At the r²SCAN+rVV10 level, Pca2₁ ZrO2 with 3.12% Zn on cation sites, compensated by vacancies on 1.56% of O sites ((111) thin film, in-plane biaxial strain -2%, one Zr31ZnO63 quasirandom supercell, homogeneous ferroelectric switching with the path passing through the tetragonal polymorph) shows a volume per cation site at the transition state of 33.50 Å3 and a calculated E_g (at the transition state) of 3.93 eV.
According to rev-vdW-DF2, the band of the antisymmetric C-H stretch of CH3 bonded to N (2 modes per cell) at the reacting site before the step NMe2* → NMe* + CH3* (earlier: NMe2 is adsorbed alone) on bare Ru(0001) (1.0 nm² cell) (remark: not checked against measurements) has an IR intensity per cell with the field normal to the surface of 0.0 km/mol.
According to LAK on r²SCAN geometries, an O atom (bonded to 3 In and 1 Zn; 3.38 Å from the defect) at interstitial H (charge -1; as a hydroxyl; nearest metals In at 2.6 Å, In at 2.7 Å, In at 2.7 Å, In at 2.7 Å and In at 2.7 Å) in amorphous phase of In-Ga-Zn-O with 4:1:1 cation stoichiometry (remark: such values missed their lab check; a learned potential made the glass; the structure isn't a minimum in HSE06; it may ionize in a larger cell; metals trap two of the electrons, and in HSE06 such forms are almost never as stable as charge +1) has a ¹⁷O quadrupolar coupling constant C_Q of -3.29 MHz.
According to HSE06, a gallium atom occupying an aluminum lattice site next to a lithium atom occupying an aluminum lattice site in 2H-AlN (charge 0, spin 1, about Cs symmetry, nucleus: N with 2 Al at 1.89 Å, 1 Ga at 1.93 Å and 1 Li at 2.27 Å, 3.46 Å from the atom with the most spin) has a ¹⁴N A-tensor eigenvalue of smallest magnitude of -5.38 MHz, an intermediate-magnitude principal value of the ¹⁴N hyperfine tensor of -6.12 MHz, a largest-magnitude principal component of the nitrogen-14 hyperfine interaction of 45.4 MHz and a core polarisation term of the ¹⁴N isotropic HFCC of -17.1 MHz.
According to LAK on r²SCAN geometries, Mg-doped InAlP2 (P-4m2, 1.4×10²¹ cm⁻³, 12.5% of In sites substituted) (non-SOC calculation, ordered alloy host at its undoped r2SCAN lattice constants, periodic neutral impurity array) (remark: not checked against measurements) has a doping-induced valence band edge shift (aligned at the host cores) of 0.064 eV, a retained spectral weight at the valence band maximum (VBM) of 97 %, an atom-projected weight of Mg at the valence band edge E_V of 0.7 %, an energy shift of the bottom of the conduction band on doping, with the cores of the host atoms lined up of 0.114 eV, a spectral weight retained by the conduction band edge of 99 % and a percentage contribution of magnesium to the conduction band minimum (CBM) of 1.1 %.
According to CCSD(T)//ωB97X-D3(BJ), the gas-phase reaction NbCl5 + PH3 → Nb(PH2)Cl4 + HCl (remark: the same calculation in ωB97M-V missed its lab check on activation energies; its basis overbinds saddles with such heavy atoms, so the barrier is probably too low) has an enthalpic barrier at 298 K from infinitely separated reactants along the singlet reaction path of 83.2 kJ/mol.
At the DD-PBE0 on HSE06 geometries level, a calcium atom occupying a tin lattice site in cassiterite (SnO2) (charge +1, spin 3/2, about Cs symmetry, nucleus: Sn with 6 O at 1.98 to 2.13 Å, 2.13 Å from the atom with the most spin) (remark: the ground state is unsure) shows a N↑ − N↓ in the atom's Voronoi cell of -0.007 electrons.
At the r²SCAN+rVV10 on rescaled r²SCAN geometries level, Cl bound to the Al vacancy in TiAl (P4/mmm, tetragonal) (Cl with 4 Ti and 4 Al neighbors, including Al vacancy formation, chemical potentials from gaseous Cl2 for Cl and the pure element for Al) (remark: not checked against measurements; run without spin, though r2SCAN would give the crystal moments) shows a dissolution energy neglecting zero-point vibrations of 1.53 eV and an energy of solution corrected for zero-point vibrations using r2SCAN frequencies of 1.55 eV.
At the r²SCAN with HSE06 band edges + a hydrogenic model with r²SCAN's band mass level, Be on Ga's site in GaAl3P4 (P-43m) (an ordered alloy) (remark: this method missed its lab check) shows a (-/0) CTL above the VBM of 0.12 eV and a (-/0) CTL below the CBM of 2.19 eV.
At the r2SCAN level, AlSb (F-43m) (in shear on (111) along [-1-12], other stresses relaxed) shows a frequency of the softest non-translational phonon mode in a small supercell under 28% shear strain (negative values denote imaginary modes) of 0.74 THz.
At the HSE06 level, a germanium atom occupying an aluminum lattice site next to a hafnium atom occupying an aluminum lattice site in alpha-Al2O3 (R-3c, rhombohedral) (charge +1, spin 1/2, about C3 symmetry, nucleus: Al with 6 O at 1.81 to 2.03 Å, 3.77 Å from the atom with the most spin, mean of 3 alike) (remark: this charge is never the stable one) shows a ²⁷Al C_Q of 3.67 MHz, an EFG asymmetry parameter η of 0.87, a N↑ − N↓ in the atom's Voronoi cell of 0.003 electrons, a s-projected spin magnetization within the atom's PAW sphere of 0.001 electrons, a spin-up minus spin-down p occupation in the atom's PAW sphere of 0.001 electrons and a d-projected spin magnetization within the atom's PAW sphere of 0.001 electrons.
At the TASK on r²SCAN geometries level, the F-43m AlSb host with germanium incorporated at 3.12% of the antimony lattice positions (5.4×10²⁰ cm⁻³) (periodic impurity array (q = 0), undoped r2SCAN+rVV10 latt. params., w/o SOC) (remark: not checked against measurements) shows an E_c(L) − E_CBM in the undoped host of 0.373 eV, a change with doping in the height of the L valley above the conduction band edge of -0.007 eV, a position of the Γ conduction-band minimum relative to E_c before doping of 0.956 eV and a change with doping in the energy of the zone-centre valley relative to the conduction band edge of -0.026 eV.
According to r²SCAN ΔSCF on r²SCAN+rVV10 geometries, a surface Pd atom (bonded to H and 9 Pd; level with the adsorbate-free surface's top heavy atom; one of 8 alike) beside reacted Si2H6 (split into 2 × SiH (on Pd) and 4 × H (on Pd)) on clean Pd(111) (adsorbate coverage of 0.95 per nm²) (remark: its lab check passed, but had no case like this; other products may be lower) has a binding energy of the Pd 3d5/2 photoemission line (zero at the Fermi level, calibrated using one measured line) of 335.11 eV, a Pd 3d5/2 chemical shift referenced to the substrate's own Pd 3d5/2 line of 0.03 eV, an initial-state contribution to the substrate-referenced palladium 3d5/2 binding-energy shift of -0.26 eV and a final-state contribution to the Pd 3d5/2 core-level shift relative to the substrate peak of 0.29 eV.
According to harmonic transition-state theory on optB88-vdW//rev-vdW-DF2, the reaction Ru(C6H6)(chd)* → Ru(C6H6)* + chd* on Al-terminated RuAl(100) precovered with 14.9 Al per nm² (1.61 nm² cell, chd: 1,3-cyclohexadiene) (remark: the same calculation in rev-vdW-DF2 missed its lab check on clean surfaces' barriers; the barrier may be too high, as the path starts above the reactants' lowest state; the layer is metastable; no saddle, and the path may rise further; may be too fast, as any rise to the separated fragments isn't counted) has a log10 k_f(200 °C) in s⁻¹ of -19.2, a log10 k_f(300 °C) in s⁻¹ of -13.5, a log10 k_f(400 °C) in s⁻¹ of -9.6 and a log10 of the probability of reaction per surface impingement from the gas at 300 °C of -22.6.
According to rev-vdW-DF2, the cyclic adsorbate cyclo[CH(O)CH2CH2CHCHCH2CH2CH] on a Rh(100) slab has a q_Bader(ads) of -0.66 e, an adsorption-induced work function change at a coverage of one adsorbate per 1.16 nm² of -1.12 eV and a largest harmonic frequency of the adsorbed species of 2984 cm⁻¹.
At the optB88-vdW//rev-vdW-DF2 level, the reaction AlH(acac)* → AlH* + acac* on Al/Cu-terminated θ-CuAl2(101) (acac: acetylacetonate) (remark: this method puts whole depositions too far uphill) shows a ΔE_rxn (species adsorbed separately) of 0.92 eV.
At the r²SCAN ΔSCF level, an yttrium atom occupying a lanthanum lattice site next to the hydrogen interstitial in hexagonal La2O3 (P-3m1, trigonal) (charge -1, atom: Y with 7 O at 2.20 to 2.85 Å, part of the defect) (remark: such values missed their lab check, which had only other elements) shows an Y 3d core-level shift with respect to Y_La in the 0 charge state of -0.21 eV, an initial-state Y 3d binding-energy shift with respect to the Y_La defect with charge 0 of -0.22 eV and a final-state screening term in ΔE_B(Y 3d) relative to Y_La(q = 0) of 0.01 eV.
According to RPBE on r²SCAN geometries, vacancy-mediated migration of platinum in OsAl (Pm-3m, cubic) (occupying the Os lattice site, associated with a missing Os atom) (remark: the same calculation in r2SCAN missed its lab check; an upper bound) has an E_a for diffusion at constant c_v of 2.73 eV.
At the r2SCAN level, Pb on Al's site in MgAl2O4 spinel (Fd-3m) shows a Bader charge of the Pb atom in charge state +1 of 2.17 e, a Bader charge of the Pb atom in charge state 0 of 1.65 e and a Bader charge of the Pb atom in charge state -1 of 1.26 e.
According to rev-vdW-DF2, the reaction WOF4* → WOF3* + F* on Si-terminated tetragonal WSi2(112) precovered with 6.4 Cl per nm² (1.24 nm² cell) (remark: the layer has a lower arrangement that the search missed; the surface itself rearranges; may include a further rebuilding of the surface) has a W-F bond length in the transition state (breaking bond) of 2.79 Å, a TS imaginary mode frequency with a frozen slab (absolute value) of 47 cm⁻¹, a net adsorbate charge at the transition state from Bader analysis of -0.54 e and a ZPE correction to E_a,fwd of -0.02 eV.
At the PBEsol + spin-orbit coupling + Landauer transport level, the Sn impurity in a Σ5(001) twist boundary of FCC Ir (substituted for Ir, areal solute concentration 1.35 atoms/nm²) (remark: the same calculation in r2SCAN missed its lab check on pure metals' clean boundaries; may not be converged) shows an impurity-induced excess boundary resistance (resistance × area) of 0.114 fΩ m², an AR of 0.726 fΩ m², an average electron reflection coefficient of 58.3 % and a ballistic Landauer conductance per unit area of 0.8026 ×10¹⁵ S/m².
According to optB88-vdW//rev-vdW-DF2, the reaction Si2Cl6* → 2 SiCl3* on Si-terminated tetragonal MoSi2(112) precovered with 3.2 PF3 per nm² (1.24 nm² surface supercell) (remark: the same calculation in rev-vdW-DF2 missed its lab check on clean surfaces' barriers; an adsorbed state may be short-lived; a lower path may have been missed; only an estimate, as no saddle converged) has an E_TS − E_IS, with the adsorbed reactant as initial state of 0.48 eV.
At the HSE06 level, a fluorine atom occupying an oxygen lattice site next to the hydrogen interstitial in low quartz (SiO2) (spin magnetic moments of 1 and 0 μB in charge states -1 and -2, respectively) (remark: it has rearranged away from the named sites; one charge is never the lowest (negative U); the pair isn't bound at some charges; one vibration describes it poorly; such values missed their lab check) shows a Huang-Rhys parameter for charge state -1, from the relaxed geometry of charge state -2 of 50, a ħω_eff, charge state q = -1, along the -1/-2 configuration coordinate of 31 meV, a Huang-Rhys parameter for charge state -2, from the relaxed geometry of charge state -1 of 57, a ħω_eff, charge state q = -2, along the -1/-2 configuration coordinate of 33 meV and a full width at half maximum of the emission band at 0 K for hole capture at charge -2 of 0.63 eV.
At the r²SCAN with semicore states level, a Ga atom (bonded to 4 O at 1.83 to 1.89 Å) in amorphous In-Ga oxide (In:Ga = 2:1) (defect-free, quenched sample 7) (remark: such values missed their lab check; a learned potential made the glass; the sign means little, as η is near 1) shows a ⁷¹Ga quadrupole coupling constant (C_Q) of 14.8 MHz.
According to r2SCAN, a Zn atom (bonded to 4 O; 2.29 Å from the defect) at an O vacancy (charge +2; the missing O was bonded to 2 In and 2 Zn; nearest metals Zn at 2.3 Å, In at 2.4 Å, In at 2.4 Å, Zn at 2.7 Å and In at 3.8 Å) in amorphous In-Zn mixed oxide with a molar In-to-Zn ratio of 5:1 (remark: such values missed their lab check; a learned potential made the glass) has a zinc-67 quadrupolar coupling C_Q of 38.7 MHz and an EFG asymmetry parameter η of 0.18.
At the TASK on r²SCAN geometries level, tin-doped anatase TiO2 (I41/amd), 1.56% Ti-site substitution, 4.6×10²⁰ cm⁻³ (neutral dopants in a periodic supercell, undoped r2SCAN lattice parameters, without SOC) (remark: the same calculation in HSE06 missed its lab check) shows a calculated doping-induced band gap change between the host-like band edges of 0.029 eV.
At the HSE06 level, near-interfacial V_O defect with one H atom added, a-HfO2 on a-Al2O3 (0.1 Å from interface 1 on the amorphous Al2O3 side) (remark: one site in one model; a metastable level; this method missed its lab check) shows a (0/-1) charge transition level above the a-HfO2 VBM of 4.42 eV.
At the LAK on r²SCAN geometries level, an O atom (bonded to 2 In and 2 Zn; 3.07 Å from the defect) at an O vacancy (charge 0; the missing O was bonded to 1 Ga and 3 Zn; nearest metals Ga at 1.6 Å, Zn at 1.7 Å, Zn at 1.9 Å, Zn at 2.4 Å and Zn at 3.4 Å) in amorphous phase of In-Ga-Zn-O with 2:1:3 cation stoichiometry (remark: such values missed their lab check; a learned potential made the glass) shows a ¹⁷O quadrupolar coupling constant C_Q of 2.31 MHz.
At the DD-PBE0 on HSE06 geometries level, Al on Ti's site next to interstitial H in tetragonal SrTiO3 (I4/mcm) (charge +1, spin 1/2, about C1 symmetry, nucleus: Sr with 1 H at 2.44 Å and 11 O at 2.54 to 2.87 Å, 2.85 Å from the atom with the most spin) (remark: some of the distortion may be the host's own) shows a N↑ − N↓ in the atom's Voronoi cell of -0.004 electrons.
According to RPBE//r²SCAN+rVV10, a neutral N atom on Si's site in clean Si(001)-2×1, strained by +1.5% in its plane (2.44 nm² cell) (remark: r2SCAN+rVV10 missed its lab check; includes a rearrangement of the surface; the dopant has lost some of that site's bonds) has a segregation energy from the ninth to the second atomic layer, negative if favourable of -1.02 eV.
According to HSE06, a fluorine atom occupying an oxygen lattice site next to a phosphorus atom occupying a silicon lattice site in sinoite (Si2N2O) (charge +1, spin 1/2, about C1 symmetry, nucleus: N with 1 P at 1.64 Å and 2 Si at 1.76 to 1.77 Å, 1.64 Å from the atom with the most spin) has a ¹⁴N isotropic hyperfine coupling constant of 15.4 MHz, an axial part b of the ¹⁴N hyperfine interaction (A∥ = a_iso + 2b) of 5.65 MHz, a ¹⁴N quadrupole coupling constant e²qQ/h of -2.71 MHz, an EFG asymmetry parameter η of 0.68, a N↑ − N↓ in the atom's Voronoi cell of 0.099 electrons and a s-projected spin magnetization within the atom's PAW sphere of 0.006 electrons.
At the HSE06 level, O on N's site next to interstitial H in β-Si3N4 (P63/m) (on the N site with 3 Si neighbours at a mean 1.74 Å, net spin 1 μB at charge -1 and 0 μB at charge -2, in a metastable form at charge -1) (remark: one charge is never the lowest (negative U); it has rearranged away from the named sites; the pair isn't bound at some charges) shows a (2-/-) CTL above the VBM of 3.90 eV and a (2-/-) CTL below the CBM of 1.86 eV.